Simulation summary

r2SCAN meta-GGA predicts that a neutral Sb vacancy in a sheet of Sb2Te5 (35-atom cell) has a work function of 4.32 eV.

r2SCAN meta-GGA predicts that a film, in (010) orientation, of Sr2Ag2Ge (~12 Å thick, indexed on the ordered crystal's axes, outermost Ag replaced by Cd) has a work function of 2.96 eV.

DFT (PBEsol) gives orthorhombic NbRuP(010) surface in Pnma, No. 62 (slab thickness = 5.6 Å) a work function of 4.48 eV.

HISS predicts that tetragonal Sc3Ru2Al(101) surface in P4/mmm, No. 123 (slab thickness = 12.3 Å) has a work function of 3.76 eV.

DFT (PBEsol) predicts that monoclinic Ti2Cr2C3(001) surface in C2/m, No. 12 (slab thickness = 14.4 Å) has a work function of 4.17 eV.

r2SCAN meta-GGA predicts that tetragonal ZrPd5In4(101) surface in P4/mmm, No. 123 (slab thickness = 13.0 Å) has a work function of 4.40 eV.

r2SCAN+SOC gives tetragonal HfVGe(001) surface in P4/nmm, No. 129 (slab thickness = 7.2 Å) a work function of 3.15 eV.

HSE06 hybrid DFT predicts that rhombohedral BaPtAl2(11-20) surface in R3m, No. 160 (slab thickness = 8.7 Å) has a work function of 3.06 eV.

HSEsol+SOC predicts that tetragonal Sc2IrO6(001) surface in P42/mnm, No. 136 (slab thickness = 9.3 Å) has a work function of 4.45 eV.

r2SCAN meta-GGA gives hexagonal La2CrAl3(10-10) surface in P63/mmc, No. 194 (slab thickness = 14.8 Å) a work function of 2.83 eV.

DFT (PBEsol) gives tetragonal TaNbSn(100) surface in I4mm, No. 107 (slab thickness = 12.3 Å) a work function of 4.00 eV.

HSE06 hybrid DFT predicts that the (100) surface of BaMnPF in P4/nmm (5.9 Å film) (remark: doubtful) has a work function of 2.46 eV.

SOGGA predicts that the (11-20) surface of Sc4Ru2ZnGa in R-3m (11.4 Å film) has a work function of 3.75 eV.

DFT (PBEsol) gives the (010) surface of Sc2IrCoGa4 in Amm2 (6.1 Å film) a work function of 4.31 eV.

r2SCAN meta-GGA gives a film, in (010) orientation, of TaIr2 (≈12 Å thick, Ir → Rh substitution at the outermost Ir sites) a work function of 4.74 eV.

DFT-LDA gives tetragonal ordered ScTa0.5Nb0.5Ge(001) surface in P-4m2, No. 115 (slab thickness = 7.4 Å) a work function of 2.84 eV.

r2SCAN meta-GGA predicts that cubic TiNbVSn(110) surface in F-43m, No. 216 (slab thickness = 4.5 Å) (remark: doubtful) has a work function of 4.29 eV.

r2SCAN+SOC predicts that tetragonal TaPd(110) surface in P4/nmm, No. 129 (slab thickness = 4.6 Å) has a work function of 4.31 eV.

rMS-RPBEl predicts that a sheet of Mo2Se3Te in Pm (2 layers) (remark: doubtful) has a work function of 5.05 eV.

r2SCAN+SOC gives orthorhombic Ba6Mg2In(100) surface in Fmmm, No. 69 (slab thickness = 9.1 Å) a work function of 2.50 eV.

HSE06 hybrid DFT predicts that orthorhombic TiRh5(100) surface in Cmmm, No. 65 (slab thickness = 7.6 Å) has a work function of 4.71 eV.

DFT-LDA gives rhombohedral ScInO(11-20) surface in R-3m, No. 166 (slab thickness = 10.3 Å) a work function of 3.31 eV.

HSE06 hybrid DFT gives a film, in (100) orientation, of Ti6RuFe (approximately 11 Å in thickness, {110}-oriented with respect to the parent tetragonal axes) a work function of 4.20 eV.

optB88-vdW predicts that monoclinic Pd8Au2Te(110) surface in C2/m, No. 12 (slab thickness = 11.6 Å) has a work function of 5.21 eV.